Simulation summary

With r²SCAN+rVV10, we obtain for monoclinic Tl3Mn2HfTe6 [C2/m, monoclinic] a Mn atomic magnetic moment μ(Mn) of 4.37 μ_B and a Hf atomic magnetic moment μ(Hf) of 0.08 μ_B.
Calculations on rhombohedral LiLu(CO3)2 [R-3, rhombohedral] with DFT (r2SCAN) yield an E_above_hull of 0.0 meV/atom, a cohesive energy (E_coh) of 6.09 eV/atom and a ρ of 4.83 g cm⁻³.